Simulation summary

Al1 Ga1 N6 Y4 (P-3m1, #164), 1 + 1 superlattice / PET-OMAD-S (machine-learned potential) / C44 73.43 GPa
N6 Nb1 Ti2 W1 Zr2 (P3m1, #156), 1 + 1 superlattice / PET-MAD-S 1.6 (machine-learned potential) / C44 164.8 GPa
Cr1 Hf2 N4 Ti1 (P-3m1, #164), 1 + 1 superlattice / PET-OMat-S (machine-learned potential) / C44 112.5 GPa / ν_H 0.262 / polycrystalline longitudinal sound velocity 6.384 km/s / speed of sound (shear waves, polycrystal) 3.623 km/s / θ_D from the mean sound velocity 540.7 K
B1 In1 P2 (P-4m2, #115) / PET-MAD-S 1.6 (machine-learned potential) / C44 72.60 GPa / highest Γ-point phonon frequency of the simulation cell 660.3 cm-1 / ν_H 0.260 / hardness (Vickers, empirical estimate) 8.788 GPa / polycrystalline longitudinal sound velocity 6.407 km/s / speed of sound (shear waves, polycrystal) 3.648 km/s
Hf1 S2 Se2 Zr1 (P3m1, #156), 1 + 1 superlattice / rev-vdW-DF2 / C44 12.28 GPa
Cu1 Fe2 Ni1 (P4/mmm, #123) / EAM (force field) / C44 86.92 GPa / highest Γ-point phonon frequency of the simulation cell 287.0 cm-1
Al2 Cu1 Ni1 (P4/mmm, #123) / PET-OMat-S (machine-learned potential) / C44 100.2 GPa / highest Γ-point phonon frequency of the simulation cell 346.4 cm-1 / ν_H 0.321 / polycrystalline longitudinal sound velocity 6.029 km/s / speed of sound (shear waves, polycrystal) 3.096 km/s / θ_D from the mean sound velocity 444.0 K
Mo3 Nb1 (P4/mmm, #123) / PET-OMAD-S (machine-learned potential) / C44 63.93 GPa / highest Γ-point phonon frequency of the simulation cell 242.2 cm-1
Al2 As6 Ga1 In3 (P-4m2, #115) / MACE-MPA-0 (machine-learned potential) / C44 37.93 GPa / highest Γ-point phonon frequency of the simulation cell 328.1 cm-1 / ν_H 0.316 / hardness (Vickers, empirical estimate) 3.861 GPa / polycrystalline longitudinal sound velocity 4.448 km/s / speed of sound (shear waves, polycrystal) 2.309 km/s
Ge1 Mo1 Si1 Ti1 (P-6m2, #187), 2 + 2 superlattice / PET-OMAD-S (machine-learned potential) / C44 152.8 GPa / ν_H 0.312 / polycrystalline longitudinal sound velocity 5.870 km/s / speed of sound (shear waves, polycrystal) 3.069 km/s / θ_D from the mean sound velocity 412.9 K
Co1 Ni2 Pt2 (R3m, #160) / PET-OMat-S (machine-learned potential) / C44 78.01 GPa / ν_H 0.305 / polycrystalline longitudinal sound velocity 4.844 km/s / speed of sound (shear waves, polycrystal) 2.564 km/s / θ_D from the mean sound velocity 362.4 K
Hg4 S1 Se2 Te1 (P3m1, #156), 1 + 1 superlattice / PET-OMAD-S (machine-learned potential) / C44 11.43 GPa / ν_H 0.379 / polycrystalline longitudinal sound velocity 2.849 km/s / speed of sound (shear waves, polycrystal) 1.256 km/s / θ_D from the mean sound velocity 136.9 K
ZrWC (P3m1) / PET-MAD-S 1.6 (machine-learned potential) / C44 27.75 GPa / highest Γ-point phonon frequency of the simulation cell 614.5 cm-1
B2 Ga1 In1 P2 Sb2 (P3m1, #156), 1 + 1 superlattice / PET-MAD-S 1.6 (machine-learned potential) / C44 33.21 GPa / ν_H 0.250 / hardness (Vickers, empirical estimate) 7.458 GPa / polycrystalline longitudinal sound velocity 5.341 km/s / speed of sound (shear waves, polycrystal) 3.083 km/s / θ_D from the mean sound velocity 372.7 K
C2 Nb2 Ta1 Ti1 (P3m1, #156), 1 + 1 superlattice / PET-OMat-S (machine-learned potential) / C44 53.06 GPa / ν_H 0.320 / polycrystalline longitudinal sound velocity 5.873 km/s / speed of sound (shear waves, polycrystal) 3.024 km/s / θ_D from the mean sound velocity 418.9 K
PbGeC2 (P63mc) / PET-OMat-S (machine-learned potential) / C44 69.91 GPa / highest Γ-point phonon frequency of the simulation cell 722.8 cm-1
O1 S1 Zr2 (P-6m2, #187) / MACE-MPA-0+D3(BJ) (machine-learned potential) / C44 4.65 GPa / ν_H 0.405
Al2CO (R3m) / MACE-MPA-0 (machine-learned potential) / C44 72.95 GPa / highest Γ-point phonon frequency of the simulation cell 729.3 cm-1
BaAuBi (P63/mmc) / r2SCAN / C44 20.87 GPa / ν_H 0.267 / polycrystalline longitudinal sound velocity 2.894 km/s / speed of sound (shear waves, polycrystal) 1.631 km/s / θ_D from the mean sound velocity 168.3 K
Ca1 Co2 O4 Sr1 (P4/mmm, #123), 1 + 1 superlattice / rigid-ion Morse (force field) (remark: doubtful: it relaxed to a cell whose proportions differ from the given one's by over 8%) / C44 15.15 GPa
Ta2NbN3 (P-6) / SevenNet-0 (machine-learned potential) / C44 107.3 GPa
Be2YNbSiGe (P-3m1), 2 + 2 superlattice / PET-OMAD-S (machine-learned potential) / C44 118.1 GPa
Mg2 O6 Si1 Sn1 (R3, #146) / rigid-ion Morse (force field) / C44 90.46 GPa / highest Γ-point phonon frequency of the simulation cell 865.6 cm-1 / ν_H 0.304 / polycrystalline longitudinal sound velocity 8.325 km/s / speed of sound (shear waves, polycrystal) 4.419 km/s / θ_D from the mean sound velocity 681.8 K
TaSiC2 (P63mc) / PET-OMAD-S (machine-learned potential) / C44 54.79 GPa / highest Γ-point phonon frequency of the simulation cell 744.3 cm-1